Simulation summary

compound; symmetry; case; method; remark; result
S2Ta; R-3m; oxygen incorporated on the sulfur sublattice, 5.56% O; HSE06+D3(BJ); doubtful: a reported test of magnetic order or of stability may not show what is said of it; N(E) within ~0.4 eV of EF 0.261 states/eV per atom
MgPtRh2; P4/mmm; lead incorporated on the magnesium sublattice, 1 in 8; r2SCAN+SOC; -; substitutional energy 1.8 eV
AgPt2Sc4Zn (11-20) surface; R-3m; 9.3 Å film; DFT (r2SCAN); -; N(E) within ~0.2 eV of EF 0.787 states/eV per atom
MgSnN2; -; (100) film, about 9 Å thick ({10-10} on the underlying hexagonal axes), with Pb for the outermost Sn; DFT (r2SCAN); -; CBM depth below vacuum 4.7 eV
Cs2PdH2; Pnnm; (001) surface, 8.1 Å film; DFT (LDA); doubtful: it includes the strain energy of another functional's geometry; surface formation energy 0.2 J/m²
LaPtAuAl5; Imm2; -; PET-OMat-S (machine-learned potential); -; ΔHf -0.7 eV atom⁻¹
Sr5Tl3; Fmmm; neutral interstitial hydrogen atom, 32-atom cell, Sr-rich; DFT (PBEsol); -; formation energy E_f -0.7 eV
AlAs3Ga3N; Pm; neutral aluminum-on-gallium antisite defect (site 3 of 3), 32-atom cell, from the pure elements; SevenNet-l3i5 (machine-learned potential); -; formation energy E_f -0.8 eV
La2Ni3ZnSi4; C222; Co substituting for Ni (5-fold site), 1 in 9; DFT (r2SCAN); -; "a 5.796 angstrom; length of lattice vector b 5.804 angstrom; lattice parameter c 9.823 angstrom; doped-site bond distance d_avg, averaged over the 5 nearest neighbours 2.326 angstrom; volumetric strain based on volume per atom -0.076 %"
TiNb14Al; P4/mmm; neutral Ti-on-Nb antisite (site 2 of 5), 32-atom cell; DFT (r2SCAN); -; "avg. 1NN radial relaxation around the defect (+ outward, − inward) 0.010 angstrom; max. displacement of host atoms 0.051 angstrom"
AsB3N2; P3m1; neutral boron-on-arsenic antisite defect (site 2 of 2), 48-atom cell, from the pure elements; DFT (r2SCAN); doubtful; formation energy E_f -3.5 eV
Cs3ClBr2; P-3m1; (10-10) surface, 13.0 Å film; DFT (r2SCAN); -; CBM depth below vacuum 1.3 eV